dissociative electron ionisation of an isolated Mo(PF3)5 molecule into Mo(PF3)4⁺, neutral PF3 and 2 outgoing electrons; r²SCAN-D4//ωB97X-D3(BJ) (remark: not checked against measurements); minimum energy thermochemically required for the reaction at 0 K: 9.92 eV